v2-sregTM gives AgCr₄MnSe₈ in F4̄3m, no. 216 (-0.8% biaxial strain parallel to (001)) a density of states within about 0.4 eV of the Fermi energy of 0.248 states/eV per atom, a spin polarization around the Fermi energy of 86.31 % and a max. atomic spin moment ms of 4.081 Bohr magnetons.
optB88-vdW gives Ir₂AgPt₃Ni₂Al₈ in Amm2, no. 38 a density of states within about 0.4 eV of the Fermi energy of 0.334 states/eV per atom.
vdW-DF-cx gives NbVReMoB4 in Amm2 (+1% biaxial strain in the (100) plane) a density of states within about 0.4 eV of the Fermi energy of 0.455 states/eV per atom.
r²SCAN predicts that B₇N₅P₂ in R3m, no. 160 (+1.5% biaxial strain parallel to (112̄0)) has a density of states within about 0.4 eV of the Fermi energy of 0.050 states/eV per atom, an energy difference ΔE with respect to the unstrained lattice of 6.778 meV atom⁻¹ and a half-trace of the in-plane stress tensor (compression negative) of 10.12 GPa.
r2SCAN+SOC gives MgCd₃Ta₂Pd₁₈ in I4mm, no. 107 a density of states within about 0.4 eV of the Fermi energy of 0.639 states/eV per atom.
DFT-LDA gives VMnFeMg in P4₂/mmc, no. 131 (remark: doubtful) a density of states within about 0.4 eV of the Fermi energy of 1.095 states/eV per atom, a spin polarization around the Fermi energy of -31.60 % and a max. atomic spin moment ms of 2.609 Bohr magnetons.
GGA-PBEsol predicts that V₆Ru₇ in R3̄m, no. 166 has a density of states within about 0.4 eV of the Fermi energy of 1.075 states/eV per atom.
GGA-PBEsol predicts that In6AlN3As4 in R3m has a density of states within about 0.4 eV of the Fermi energy of 0.339 states/eV per atom.
DFT-LDA predicts that TiV3S5Te3 in P3m1 has a density of states within about 0.4 eV of the Fermi energy of 0.698 states/eV per atom, a spin polarization around the Fermi energy of -13.65 % and a max. atomic spin moment ms of 0.740 Bohr magnetons.
GGA-PBEsol predicts that Ti₅In₁₁ in P4mm, no. 99 has a density of states within about 0.4 eV of the Fermi energy of 0.573 states/eV per atom.
BEEF-vdW gives Lu₆P₃As₂Bi in C2/m, no. 12 a density of states within about 0.4 eV of the Fermi energy of 0.137 states/eV per atom.
vdW-DF predicts that BaIrAlO6 in P-31m has a density of states within about 0.4 eV of the Fermi energy of 0.764 states/eV per atom and a max. atomic spin moment ms of 0.023 Bohr magnetons.
DFT-LDA predicts that carborundum in Cm, no. 8 has a density of states within about 0.4 eV of the Fermi energy of 0.170 states/eV per atom.
DFT-LDA predicts that MnCo₃Al₂ in P3̄m1, no. 164 (+3% uniaxial deformation along [0001]) has a density of states within about 0.4 eV of the Fermi energy of 0.702 states/eV per atom, a spin polarization around the Fermi energy of 51.00 % and a max. atomic spin moment ms of 2.583 Bohr magnetons.
r²SCAN gives ScCoBC in Pmc2₁, no. 26 a density of states within about 0.4 eV of the Fermi energy of 0.561 states/eV per atom.
optPBE-vdW gives TiNbCo4 in P4122 a density of states within about 0.4 eV of the Fermi energy of 1.573 states/eV per atom, a spin polarization around the Fermi energy of -11.07 % and a max. atomic spin moment ms of 0.450 Bohr magnetons.
GGA-PBEsol predicts that TcPdO₄ in P2₁/c, no. 14 (+1.5% biaxial strain parallel to (001)) has a density of states within about 0.4 eV of the Fermi energy of 0.560 states/eV per atom, an energy difference ΔE with respect to the unstrained lattice of 3.305 meV atom⁻¹ and a half-trace of the in-plane stress tensor (compression negative) of 3.410 GPa.
HSE predicts that HfFe₂Pd₉ in P4/mmm, no. 123 (-1% biaxial strain parallel to (110)) has a density of states within about 0.4 eV of the Fermi energy of 0.317 states/eV per atom, a spin polarization around the Fermi energy of -15.12 % and a max. atomic spin moment ms of 3.874 Bohr magnetons.
rev-vdW-DF2 predicts that CaLa3Pt2Si2 in Pm has a density of states within about 0.4 eV of the Fermi energy of 0.722 states/eV per atom.
r²SCAN predicts that CdCrRh₄Ga₂ in P4/mmm, no. 123 (remark: doubtful: the average over energy may be far from the value at the Fermi level itself, and can even change the other way) has a density of states within about 0.4 eV of the Fermi energy of 0.430 states/eV per atom.
vdW-DF-C09 predicts that LaZnHfAs₃ in P2₁/m, no. 11 (+2.4% uniaxial deformation along [001]) has a density of states within about 0.4 eV of the Fermi energy of 0.139 states/eV per atom.
r2SCAN+D3(BJ) gives Ti₁₀B₅CSi₄ in Pm, no. 6 (+0.5% uniaxial deformation along [100]) a density of states within about 0.4 eV of the Fermi energy of 0.434 states/eV per atom, an energy difference ΔE with respect to the unstrained lattice of 0.117 meV atom⁻¹ and a σ (uniaxial, tension positive) of 0.853 GPa.
GGA-PBEsol gives Ta₄Nb₇ in P1̄, no. 2 (at a pressure of 12 GPa) a density of states within about 0.4 eV of the Fermi energy of 1.324 states/eV per atom.
HSE gives TaNb₂MoCo₈ in P3m1, no. 156 (at a pressure of 10 GPa) a density of states within about 0.4 eV of the Fermi energy of 0.508 states/eV per atom and a spin polarization around the Fermi energy of -6.17 %.
rVV10 gives VPt3Se4Te4 in P3m1 (no spin) a density of states within about 0.4 eV of the Fermi energy of 0.583 states/eV per atom and an energy relative to the ferromagnetically initialized configuration of 208.2 meV per V atom.
HSE predicts that Al2TiN3 in Cmmm has a density of states within about 0.4 eV of the Fermi energy of 0.129 states/eV per atom.
DFT-LDA gives Fe₂PdPtTe₈ in C2/m, no. 12 a density of states within about 0.4 eV of the Fermi energy of 0.751 states/eV per atom, a spin polarization around the Fermi energy of -28.24 % and a max. atomic spin moment ms of 0.668 Bohr magnetons.
GGA-PBEsol gives Y₇Ir₂Te₂ in Imm2, no. 44 (+1.5% biaxial strain parallel to (010)) a density of states within about 0.4 eV of the Fermi energy of 0.821 states/eV per atom, an energy difference ΔE with respect to the unstrained lattice of 3.847 meV atom⁻¹ and a half-trace of the in-plane stress tensor (compression negative) of 1.641 GPa.
PBEsol+SOC gives LaFe₄Al₈ in I4/mmm, no. 139 a density of states within about 0.4 eV of the Fermi energy of 0.630 states/eV per atom, a max. atomic spin moment ms of 1.490 Bohr magnetons and a maximum absolute site-resolved orbital moment m_orb of 0.051 Bohr magnetons.
r²SCAN gives ScAg2O4 in I41/a (remark: doubtful: a missing or small moment may come from starting with too little spin, or none) a density of states within about 0.4 eV of the Fermi energy of 0.505 states/eV per atom.
GGA-PBEsol gives ZrTaCSn in P3m1, no. 156 a density of states within about 0.4 eV of the Fermi energy of 0.441 states/eV per atom.
HISS+SOC predicts that BaSrZrTaO6 in P42/mmc has a density of states within about 0.4 eV of the Fermi energy of 0.176 states/eV per atom.